First-principles data

Within r²SCAN on HSE06 geometries, C on B's site next to Mg on B's site in h-BN (P63/mmc) (at the measured lattice, charge -1, spin 1/2, about C1 symmetry, nucleus: B with 3 N at 1.43 to 1.44 Å, 2.47 Å from the atom with the most spin) (remark: this charge is never the stable one; in a test radical the isotropic part was over 25% off the all-electron value) is found to have an isotropic hyperfine parameter a for ¹¹B of 3.10 MHz and an A_dip(¹¹B) (A∥ = A_iso + 2A_dip) of 1.39 MHz.